In₄Al₂P₃Sb₂As in R3, #146 by vdW-DF2 → volume 30.0 Å³/atom
GeBi₂Te₄ in R-3m, #166, biaxially strained by +1% in the (10-10) plane by r2SCAN+rVV10 → lattice constant a 4.324 Å, lattice constant c 42.47 Å, density 7.197 g/cm³, mean distance to the nearest neighbour 3.024 Å, shortest distance from Ge to its first shell of neighbours 2.996 Å, longest distance from Ge to its first shell of neighbours 3.008 Å; vs experiment: unstrained GeBi2Te4 (trigonal, R-3m): a = 4.318, c = 41.259 Å (XRD), density = 7.512 g/cm³ (X-ray density)
K₂MgC₂O₆ in R-3m, #166 by LDA (remark: doubtful: it includes the strain energy of another functional's geometry) → formation energy -2.19 eV/atom
α-oxygen, at p = 1.5 GPa by rVV10 → volume 14.6 Å³/atom
C4H12CuN2O4 in P21/c, at 1 GPa by DD-r2SCANH → net magnetic moment 0.04 μB/atom
Ba2MgSeO6 in Fm-3m by r2SCAN → formation energy -2.29 eV/atom
AgCo₂AlTe₄ in I-42m, #121 by MACE-MPA-0 (machine-learned potential) (remark: not the ground state; doubtful: the cell is unstable against strain in DFT) → shear modulus (Hill average) 18.13 GPa, Young's modulus (Hill average) 47.88 GPa, elastic constant C11 61.32 GPa, elastic constant C12 34.96 GPa, elastic constant C13 36.94 GPa, elastic constant C33 60.17 GPa
K₂CdTiO₄ in I-4, #82, shear strain of +2.25% between the [001] and [110] directions by MACE-MPA-0+D3(BJ) (machine-learned potential) → energy relative to the unstrained cell 0.670 meV/atom, shear stress 0.534 GPa
ordered InAl₀.₅Ga₀.₅Se₃ in R3m, #160, uniaxial strain ∥ [11-20]: +1.5% by PET-MAD-S 1.6+D3(BJ) (machine-learned potential) → volume 25.5 Å³/atom
BaNiPb₃ in I4mm, #107 by SevenNet-l3i5 (machine-learned potential) → volume 29.1 Å³/atom
LaNiGaSi in Cmcm, #63 by PBEsol → formation energy -0.77 eV/atom
PbNb₆O₁₆ in Amm2, #38 by MACE-MPA-0 (machine-learned potential) (remark: without LO-TO splitting) → highest zone-center phonon frequency 842 cm-1
C₂H₆Hg₂O₆S₂ in C2/c, #15, at p = 4.5 GPa by HSEsol+SOC → computed smallest direct gap 4.212 eV
manganese tetraboride (MnB₄) in Immm, #71, ++− spin pattern by WC (remark: doubtful: it includes the strain energy of another functional's geometry) → energy relative to the parallel start -4.999 meV per Mn atom
NbSn₃S₂Se₆ in P2/m, #10 by r2SCAN+rVV10 → volume 25.0 Å³/atom
ScTaPt₄Ga₂ in P-6m2, #187, at p = 3 GPa by r2SCAN+SOC → density of states within about 0.2 eV of the Fermi level 0.405 states/eV per atom